Calculated properties

PaOs2 in Fd-3m by r2SCAN, from the Fermi surface => average plasma frequency 3.80 eV
SbTe4Y in P4mm by r2SCAN, from the Fermi surface => average plasma frequency 5.08 eV
CdHgZn in I4mm by r2SCAN+rVV10, from the Fermi surface => average plasma frequency 7.92 eV
BS4Tb5 in I4/m by r2SCAN+rVV10, from the Fermi surface => average plasma frequency 4.19 eV
Y2TeSe in R-3m by r2SCAN+rVV10, from the Fermi surface => average plasma frequency 3.28 eV
AcMgSb2 in Pbcm by r2SCAN, from the Fermi surface => average plasma frequency 2.95 eV
NbS4Ti in C2/m by r2SCAN, from the Fermi surface => average plasma frequency 3.49 eV
CaN4 in I4/mmm by r2SCAN, from the Fermi surface => average plasma frequency 4.04 eV